First-principles data

With HSE06, we obtain for Cl on Se's site beside a vacancy of Se across the layer in free-standing monolayer 2H-WSe2 (remark: such values missed their lab check) a trap level Et − Ev (1+/0) of 0.74 eV, a donor ionization energy (1+/0) of 1.34 eV, an ε(+1/0) vs. vacuum of -4.73 eV, an acceptor ionization energy (0/1-) of 1.75 eV, a trap depth Ec − Et (0/1-) of 0.32 eV and an ε(0/-1) vs. vacuum of -3.72 eV.
With a collision-limit estimate on PBE0-D3(BJ), we obtain for the gas-phase reaction Si(NH2)3(NMe2) → Si(NH2)3 + NMe2 (remark: not checked against measurements) a log10 of an upper bound on the high-pressure rate constant in s⁻¹ at 200 °C of -22.7, a log10 of an upper bound on the high-pressure rate constant in s⁻¹ at 300 °C of -15.2 and a log10 of an upper bound on the high-pressure rate constant in s⁻¹ at 400 °C of -9.9.
With RPBE//rev-vdW-DF2, we obtain for MoH2Cp adsorbed on Mo(111) (remark: the same calculation in rev-vdW-DF2 missed its lab check) a formation energy, ΔE_form, using solid Mo, CH4 gas and H2 gas as references of 4.04 eV.
Calculations on an interstitial Cu atom in 4H-silicon carbide (most stable geometry for each charge state) with DD-r²SCAN (remark: not checked against measurements) yield a lowest principal value of the elastic dipole tensor for q = +1, EF = E_VBM (positive = expansive) of 11.7 eV, an elastic dipole tensor, middle principal component, q = +1, EF at VBM, positive if the defect expands the lattice of 16.2 eV and a highest elastic dipole principal value for the defect with charge +1, Fermi level at the top of the valence band (expansion positive) of 16.2 eV.
With r2SCAN, we obtain for a Zn atom (bonded to 3 O; to 4 O without the defect; 2.14 Å from the defect) at an O vacancy holding two H (charge +2; as one H on metal and a hydroxyl; the missing O was bonded to 4 Zn; nearest metals Zn at 2.1 Å, Zn at 2.2 Å, Zn at 2.3 Å, Zn at 2.8 Å and Zn at 3.7 Å) in amorphous GaZnO_x (Ga/Zn = 1/5) (remark: not checked against measurements; a learned potential made the glass; without the cell's charged background, about 0.2 eV higher per unit of positive charge; with the core hole its sign may differ) a Zn 1s binding energy shift in the initial-state approximation, relative to the Zn mean in the pristine film of 1.01 eV and a Zn 1s BE shift (initial state only, same atom, defective minus pristine) of 0.99 eV.
With r²SCAN+rVV10, we obtain for Sr3Ti2O7 in the Ruddlesden-Popper structure (0% biaxially strained (001) film, I4/mmm structure, axes as in the high-symmetry RP parent cell, a ≤ b) (remark: this method missed its lab check; r2SCAN+rVV10 missed a lab check of how strain shifts anatase's soft mode) a soft phonon frequency for polarization along a of 102 cm⁻¹, a soft-mode wavenumber along b of 102 cm⁻¹, a frequency of the c-polarised soft phonon of 199 cm⁻¹, a soft-mode fraction of the ionic dielectric tensor component ε_ion,aa of 0.14, a soft-mode share of the b-axis lattice permittivity of 0.14 and a relative weight of the soft mode in the phonon part of the permittivity (E ∥ c) of 0.31.
Calculations on erbium-doped wurtzite GaN (4.17% of cation sites) (fully relaxed, one Ga46Er2N48 SQS, uniform switching through the layered hexagonal (P6_3/mmc) structure) with r²SCAN+rVV10 (remark: this method missed its lab check; real films switch at far lower fields) yield an intrinsic Ec from the steepest slope of the path (forward) of 38.8 MV/cm and an intrinsic switching field from the maximum slope of the energy path, backward of 38.8 MV/cm.
With PBEsol, we obtain for a suspended 1.74 nm diameter [100]-oriented nanowire of cubic cobalt aluminide (CoAl) (Pm-3m) (60 atoms per unit cell, composition Al30Co30, T = 300 K, transport along the wire axis) (remark: not checked against measurements; the k-mesh may miscount a channel) a conductance in the ballistic limit of 17.7 G₀, a Sharvin conductance per unit area of 0.573 ×10¹⁵ S/m², a ratio of ballistic conductance per cross-sectional area to that of the bulk of 1.18, a (σ/τ)/(σ/τ)_bulk at equal constant τ of 0.719 and a percentage of ballistic conductance from the spin channel that dominates transport of 50 %.
Calculations on Sn5 cluster on Ti(0001) (non-reacted adsorption configuration) with PBEsol (remark: the same calculation in r2SCAN+rVV10 missed its lab check; the program warned about an electronic state; the slab's magnetism may be an artefact) yield an energy of the heaped or upright form less the flat-lying form of 0.76 eV.
Calculations on cleavage of hydrogen from surface-bound CH3C(CH3)CH3, with CH3C(CH2)CH3 and H both staying adsorbed, on RuAl(100) terminated by aluminum with RPBE//rev-vdW-DF2 yield an activation energy (Ea) relative to the adsorbed reactant state of 1.37 eV.
With HSE06 on r²SCAN geometries, we obtain for an O vacancy (charge +1; the missing O was bonded to 1 In, 1 Ga and 2 Zn; nearest metals In at 1.8 Å, Zn at 2.2 Å, Zn at 2.6 Å, Ga at 3.0 Å and Ga at 3.6 Å) in amorphous indium gallium zinc oxide with an atomic ratio of In:Ga:Zn = 3:1:2 (remark: not checked against measurements; a learned potential made the glass; this form is never the stable one in HSE06) a standard deviation σ of the entire In, Ga and H hyperfine pattern in ESR of 516.6 mT, a square root of the second central moment of the full EPR spectrum due to In, Ga and H hyperfine interactions without the nucleus contributing most of 11.1 mT and a participation ratio P of the spin distribution (~170-atom cell, whole cell = 1) of 0.029.
With transition-state theory on RPBE//r²SCAN+rVV10, we obtain for the reaction WF6 → WF5* + F* (dissociative adsorption) on bare W(110) (1.13 nm² cell) (remark: r2SCAN+rVV10 missed its lab check on barriers; a barrierless path may exist) a log10 of the rate constant in s⁻¹ from the adsorbed state at 100 °C of 10.3, a log10 of the rate constant in s⁻¹ from the adsorbed state at 200 °C of 10.7, a log10 of the rate constant in s⁻¹ from the adsorbed state at 300 °C of 11.0 and a log10 of the rate constant in s⁻¹ from the adsorbed state at 400 °C of 11.2.